Calculated properties

Calculations on MoHCp2 adsorbed on Si-terminated tetragonal MoSi2(112) with rev-vdW-DF2 yield a net Bader charge on the adsorbate of -1.20 e, a work function change on adsorption (one adsorbate per 1.65 nm²) of -0.37 eV and a highest harmonic wavenumber of the adsorbate of 3152 cm-1.
Calculations on HN(CH3)2* → CH3NHCH2* + H* on Co(0001) with r2SCAN+rVV10//rev-vdW-DF2 (remark: not checked against measurements) yield a reaction energy (each species adsorbed separately) of -0.04 eV.
With PBE0-D3(BJ), we obtain for the gas-phase reaction Zr(NEt2)4 → Zr(NHEt)(NEt2)3 + C2H4 a magnitude of the transition state's imaginary frequency of 1065 cm-1, a C-H distance in the transition state (breaking bond) of 1.686 Å, a N-C distance in the transition state (breaking bond) of 1.523 Å and a N-H distance in the transition state (forming bond) of 1.165 Å.
With a collision-limit estimate on r2SCAN-D4//PBE0-D3(BJ), we obtain for the gas-phase reaction RhCl3 → RhCl2 + Cl (remark: not checked against measurements; a ground state's spin is unsure) a log10 of an upper bound on the high-pressure rate constant in s⁻¹ (200 °C) of -9.4, a log10 of an upper bound on the high-pressure rate constant in s⁻¹ (300 °C) of -4.9 and a log10 of an upper bound on the high-pressure rate constant in s⁻¹ (400 °C) of -1.8.
With HISS, we obtain for Re on Si's site in diamond cubic Si (Fd-3m) (net spin 2 μB at charge +1 and 1 μB at charge 0) (remark: such values missed their lab check) an emission width at 0 K (electron capture at charge +1) of 0.12 eV and an emission width at 0 K (hole capture at charge 0) of 0.12 eV.
With r2SCAN, we obtain for substitutional S (SAg) in cubic metallic silver (Fm-3m) (remark: not checked against measurements) a formation energy relative to that of S's most stable site of 0.00 eV.
With r2SCAN+rVV10, we obtain for a free-standing (001) film of 5 cation layers cut from tetragonal (P42/nmc) ZrO2 (indexed on a 3.6 × 3.6 × 5.2 Å cell, bare) (remark: not checked against measurements) an effective coordination number in cation layer 1 (counted from the surface, mean of both faces) of 4.6, an effective coordination number in cation layer 2 (counted from the surface, mean of both faces) of 5.7 and an effective coordination number in cation layer 3 (counted from the surface, mean of both faces) of 6.0.
Calculations on the reaction [C4H10O3P]* + Mo(CO)6 → [C4H10O3P]Mo(CO)5* + CO at a full inhibitor layer of butylphosphonic acid (bound by BuPO3H2 + OH* → PC4H10O3* + H2O; 3.4 per nm²), less one molecule per cell, on amorphous SiO2 with 4.1 OH/nm² (1.45 nm² periodic slab, gas held at 10 Pa) with transition-state theory on r2SCAN+rVV10 (remark: not checked against measurements; an unconfirmed saddle; one patch of a glass that a learned potential made; the separated products may be too high; the slab has a lower form; with estimated vibrations) yield a log10 of the net rate per site in s⁻¹, ignoring competing reactions (150 °C) of -5.6, a log10 of the net rate per site in s⁻¹, ignoring competing reactions (250 °C) of -4.6 and a log10 of the net rate per site in s⁻¹, ignoring competing reactions (350 °C) of -3.8.
With r2SCAN, we obtain for interstitial H in amorphous In-Ga-Zn oxide (In:Ga:Zn = 3:1:2) (charge +1, as a hydroxyl whose O is bonded to In at 2.21 Å, In at 2.21 Å, In at 2.21 Å, with the next O 1.64 Å from H) (remark: a learned potential made the glass; this method's wavenumbers just missed their lab check) a harmonic O-H stretch wavenumber of 3031 cm-1, a O-H bond length of 0.999 Å and a Bader charge of H of 0.62 e.
With harmonic transition-state theory on r2SCAN+rVV10//rev-vdW-DF2, we obtain for the reaction PH3* → PH2* + H* on Ni-terminated δ-Ni2Si(100) (axes b < a < c) (remark: the same calculation in rev-vdW-DF2 missed its lab check on barriers) a log10 of the forward rate constant in s⁻¹ (200 °C) of 12.2, a log10 of the forward rate constant in s⁻¹ (300 °C) of 12.2, a log10 of the forward rate constant in s⁻¹ (400 °C) of 12.2, a log10 of the backward rate constant in s⁻¹ (300 °C, per site at unit coverages) of 8.4 and a log10 of the reaction probability per collision from the gas (300 °C) of 0.0.
Calculations on a surface Si atom (bonded to 3 N, and to O of the adsorbate; 0.1 Å below the adsorbate-free surface's top heavy atom) beside reacted atomic O (turned into OH (with H from the slab, on Si)) on β-Si3N4(0001) with 6.0 Si-H and 6.0 NH per nm² (areal coverage of 0.67 per square nanometer) with r2SCAN on r2SCAN+rVV10 geometries (remark: other products may be lower) yield a Bader charge of Si (ground state) of 3.12 e and a Bader charge of Si (with the core hole, counting its charge) of 3.17 e.
With optB88-vdW//rev-vdW-DF2, we obtain for Al(CH3)2ClI* + ScI2* → Al(CH3)ClI* + Sc(CH3)I2* on Al3Sc(111) (Al/Sc termination) (remark: the same calculation in rev-vdW-DF2 missed its lab check; close to its periodic image, so may depend on the cell's size; the barrier may be too low, as DFT didn't follow the whole path; a lower minimum lies just before the saddle; only an estimate, as no saddle converged) an activation barrier from the separately adsorbed reactants of 1.05 eV.
With r2SCAN, we obtain for the Zn–vacancy complex (ZnAl–VO) in corundum (aluminum(III) oxide) (charge state -1) (remark: such values missed their lab check) an initial-state O 1s binding-energy shift from the perfect crystal (one atom 3.0 Å from the defect's centre, the lower in value of 2 sorts there) of -0.25 eV, an initial-state O 1s binding-energy shift from the perfect crystal (one atom 3.0 Å from the defect's centre, the higher in value of 2 sorts there) of -0.08 eV, an initial-state O 1s binding-energy shift from the perfect crystal (one atom 3.1 Å from the defect's centre) of -0.14 eV, an initial-state O 1s binding-energy shift from the perfect crystal (one atom 3.3 Å from the defect's centre, the lower in value of 2 sorts there) of -1.46 eV and an initial-state O 1s binding-energy shift from the perfect crystal (one atom 3.3 Å from the defect's centre, the higher in value of 2 sorts there) of -0.21 eV.
Calculations on an O atom (bonded to 1 In and 2 Ga at 1.81 to 2.38 Å) in amorphous In-Ga-Zn oxide (In:Ga:Zn = 1:2:1) (defect-free, quenched sample 3) with r2SCAN (remark: such values missed their lab check; a learned potential made the glass) yield a quadrupole coupling C_Q of ¹⁷O of 5.78 MHz and a field-gradient asymmetry η of 0.32.
With r2SCAN, we obtain for an O atom (bonded to 2 In and 1 Zn; 3.93 Å from the defect) at interstitial H (charge -1; as H on metal; nearest metals In at 1.9 Å, In at 2.1 Å, Ga at 3.1 Å, Zn at 3.3 Å and Zn at 3.5 Å) in underdense amorphous InGaZnO4 of density 5.24 g/cm³ (remark: such values missed their lab check; a learned potential made the glass; usually not the lowest form at this charge) a quadrupole coupling C_Q of ¹⁷O of 6.19 MHz and a field-gradient asymmetry η of 0.31.
Calculations on a C atom (bonded to 2 H, C and Zn, and to Hf of the surface) of intact adsorbed ZnEt2 on hydroxylated m-HfO2(-111) slab with 2.3 singly coordinated and 2.3 bridge-bonded OH groups per nm² of surface (areal coverage of 0.76 per square nanometer) with PBEsol ΔSCF on r2SCAN+rVV10 geometries (remark: its lab check passed, but had no case like this) yield a core-level C 1s binding energy (from the vacuum level of the adsorbate-free surface, calibrated to one measured line) of 288.81 eV.
With ωB97M-V//r2SCAN+rVV10, we obtain for InCp adsorbed on bare β-Ga2O3(010) (intact molecule, surface coverage 0.73 nm^-2) (remark: not checked against measurements; partly dissociated, with a bond stretched by over 18%; the surface is metastable, as it has a lower form) an adsorption energy (negative if bound) of -2.32 eV.
With DD-PBE0 on HSE06 geometries, we obtain for a vacancy of Ge next to a vacancy of Ge in diamond-cubic Ge (Fd-3m) (at the measured lattice, charge -1, spin 1/2, about Cs symmetry, nucleus: Ge with 3 Ge at 2.47 to 2.54 Å, 4.49 Å from the atom with the most spin, mean of 2 alike) (remark: this charge is never the stable one; may be spin-contaminated; the isotropic part lacks core polarization) an isotropic ⁷³Ge hyperfine coupling a of -61.8 MHz and an axial ⁷³Ge hyperfine coupling b (A∥ = a + 2b) of -2.76 MHz.
With r2SCAN-D4//ωB97X-D3(BJ), we obtain for the metathesis reaction BCl3 + SiH2Cl2 → BHCl2 + SiHCl3 in the gas phase (remark: not checked against measurements) a reaction enthalpy at 298 K of -19.1 kJ/mol.
With ωB97M-V/SMD//B3LYP-D4, we obtain for Al–N bond scission in aqueous Al(OH)2(H2O)-NHAl(OH)2(H2O), a molecular model of AlN, by H2O with the aid of NH3 (hydrolysis reaction, 3 additional explicit waters, etchant concentration 1 mol/L) (remark: this method missed its lab check; includes the metal's uptake of water; the metal may hold too few waters; forms with a further bridge, which can be much lower, were left out) a Gibbs energy of the reactant complex relative to the separated reactants (25 °C) of -24.5 kJ/mol, a Gibbs energy of the transition state relative to the separated reactants (Al-N breaks and H transfer, 25 °C) of 28.3 kJ/mol and a Gibbs energy of the product complex relative to the separated reactants (25 °C) of -60.7 kJ/mol.
Calculations on an O vacancy near the SiO2/polar-GaN interfaces (interface 2, GaN (000-1) (N face)/amorphous SiO2, d = 1.4 Å into the SiO2, site bonded to 2 Si atoms) with r2SCAN (remark: one site in one model; includes a wider rearrangement of the stack; not converged with the cell's size; the same calculation in HSE06 missed its lab check) yield an effective correlation energy U (charge +1) of -2.36 eV.
Calculations on (CH3)3CNH2 on Si-terminated TaSi2(10-12) with r2SCAN+rVV10//rev-vdW-DF2 (remark: the same calculation in rev-vdW-DF2 missed its lab check on binding energies) yield a harmonic free energy of adsorption at 10 Pa (200 °C) of 0.08 eV, a harmonic free energy of adsorption at 10 Pa (300 °C) of 0.34 eV and a harmonic free energy of adsorption at 10 Pa (400 °C) of 0.60 eV.
With HSE06 on r2SCAN geometries, we obtain for a Zn atom (bonded to 5 O; 3.82 Å from the defect) at an O vacancy holding two H (charge +2; as one H on metal and a hydroxyl; the missing O was bonded to 3 Ga; nearest metals Ga at 1.8 Å, Ga at 2.4 Å, Ga at 2.8 Å, Ga at 2.9 Å and Ga at 3.1 Å) in amorphous In-Ga-Zn oxide (In:Ga:Zn = 1:4:1) (remark: such values missed their lab check; a learned potential made the glass) a quadrupole coupling C_Q of ⁶⁷Zn of -6.0 MHz.
Calculations on Ga substituting for one Co atom at a depth of 0.9 Å in Co/Si-terminated CoSi(100) (Ga displaced from the lattice site after relaxation) with BEEF-vdW on rescaled rev-vdW-DF2 geometries (remark: the same calculation in rev-vdW-DF2 missed its lab check on pure metals; the clean slab may be magnetic) yield a substitution energy (Ga taken from gaseous GaH3 minus 3/2 H2, Co returned to ferromagnetic solid Co) of -0.59 eV.
Calculations on one Nb adatom on free-standing monolayer h-BN with a tetravacancy (one N and its three neighbours removed) with O substituted at all 6 rim sites with r2SCAN+rVV10 (remark: not checked against measurements; the top is a crossing of two electronic states; assumes that the spin changes freely) yield a barrier to pass through the sheet from where it lands of 0.44 eV.
Calculations on the reaction Ta((CH3)3CN)(N(CH3)2)3(g) + 3 [Al(CH3)2Cl]2(g) → Al3Ta(s) + 3 Al(CH3)Cl2(g) + CH3C(CH2)CH3(g) + 3 CH3NCH2(g) + 3/2 C2H4(g) + HCN(g) + 2 H2(g) + 5 CH4(g) with RPBE//rev-vdW-DF2 (remark: this method missed its lab check, putting depositions too far uphill) yield an electronic reaction energy of 6.34 eV, a reaction free energy with each gas at 1 bar (200 °C) of -2.65 eV, a reaction free energy with each gas at 1 bar (300 °C) of -4.32 eV and a reaction free energy with each gas at 1 bar (400 °C) of -5.97 eV.
With DLPNO-CCSD(T)/CBS//B3LYP-D4 plus ωB97M-V/SMD solvation, we obtain for the aqueous-phase reaction of Zn(OH)(OGa(OH)2(H2O))(H2O)2 with HF to give GaF(OH)2(H2O) and Zn(OH)2(H2O)2 (in pure water, 1 M undissociated molecules, continuum solvation only) (remark: checked against only a few measurements; the continuum hydrates HF too weakly) a Gibbs energy of reaction at 25 °C of 21.6 kJ/mol.
With PBEsol on rescaled r2SCAN geometries, we obtain for interstitial O in TiSi2 (Fddd) (under 1 bar of O2, if no compound forms) (remark: not checked against measurements; beyond the dilute limit, so only a formal value) a log10 of the solubility in O atoms per host atom (100 °C) of 9.0, a log10 of the solubility in O atoms per host atom (400 °C) of 2.9 and a log10 of the solubility in O atoms per host atom (800 °C) of 0.2.
Calculations on the reaction CHC* → CH* + C* on Ni/Si-terminated NiSi(010) (axes b < a < c) with RPBE//rev-vdW-DF2 (remark: not checked against measurements) yield a reaction energy (each species adsorbed separately) of -0.11 eV.
Calculations on the gas-phase dissociative electron attachment e⁻ + Si(vinyl)Cl2 → SiCl2 + C2H3⁻ with r2SCAN-D4//ωB97X-D3(BJ) (remark: not checked against measurements) yield a thermochemical threshold energy at 0 K of 2.01 eV.
With PBE0-D3(BJ)//ωB97X-D3(BJ), we obtain for the reaction MoH3(g) + e⁻ → MoH2⁺(g, rearranged) + H⁻(g) + e⁻ (remark: not checked against measurements) a thermochemical threshold energy at 0 K of 8.86 eV.
Calculations on WOCl4(s) → WOCl4(g) (chain structure, space group I4, 1 formula unit per primitive cell) with rev-vdW-DF2 (remark: this method missed its lab check on differences between like compounds; this functional's sublimation energies depend on the pseudopotentials) yield a static sublimation energy (no vibrations) of 107.7 kJ/mol and a sublimation enthalpy at 298 K of 103.0 kJ/mol.